{"compound": "loss of one H atom from adsorbed CH3CH2I to the Ru(0001) surface, leaving CH2CH2I* and H*, at a chlorine precoverage of 5.9 atoms per nm²", "system": "A = 1.02 nm²", "method": "harmonic transition-state theory on r2SCAN+rVV10//rev-vdW-DF2", "remark": "the same calculation in rev-vdW-DF2 missed its lab check on clean surfaces' barriers; the barrier may be too high, as the path starts above the reactants' lowest state; any barrier to entering the layer is left out", "decadic logarithm of the reactive sticking coefficient at 300 °C in the absence of blocking by the layer": -2.1}